Calculated properties

Compound & Symmetry & Theory & Conduction-electron plasma energy [eV] \\
\hline
La3SnO2 & I4/mmm & r2SCAN, from the optical spectrum & 3.11 \\
hexagonal WC & P-6m2 & r2SCAN, from the optical spectrum & 3.14 \\
YZr3Ir2 & Pmc21 & r2SCAN, from the optical spectrum & 2.68 \\
LaSnBi & Cmcm & r2SCAN+rVV10, from the optical spectrum & 4.65 \\
Zr3TlS & Cmcm & r2SCAN, from the optical spectrum & 3.17 \\
Ni5Si & Cmmm & r2SCAN, from the optical spectrum & 4.72 \\
Rh3Se8 & R-3 & r2SCAN, from the optical spectrum & 2.36 \\
Co3Ni13 & Amm2 & r2SCAN+rVV10, from the optical spectrum & 6.12 \\
ordered W0.25Mo0.75 & Fm-3m & r2SCAN, from the optical spectrum & 7.39 \\
BaPd4Ag8 & I4/mmm & r2SCAN, from the optical spectrum & 4.76 \\
Cs2CuCrS4 & Fddd & r2SCAN, from the optical spectrum & 0.91 \\
Ti2TaC3 & P-3m1 & r2SCAN, from the optical spectrum & 5.45 \\